Within HSE06, PtTi3 (Pm-3n, No. 223) is found to have a density of states N(E) averaged over approximately EF ± 0.4 eV of 0.859 states/eV per atom.
Br2Cl4Cs2Ru (I4/mmm, No. 139) was studied in r²SCAN, where its largest local magnetic moment (spin contribution) equals 1.435 μ_B.